Q: What does DD-PBE0 on HSE06 geometries give for a Zn_Al center in wurtzite aluminum nitride (charge +1, spin 1, about Cs symmetry, nucleus: N with 3 Al at 1.91 Å and 1 Zn at 2.15 Å, with the most spin, mean of 2 alike)?
A: The a_iso(¹⁴N) is 7.02 MHz, the ¹⁴N anisotropic hyperfine constant b (A∥ = a + 2b) is 13.2 MHz, the ¹⁴N nuclear quadrupole coupling constant is 5.13 MHz and the net spin within the atom's Voronoi cell is 0.566 electrons.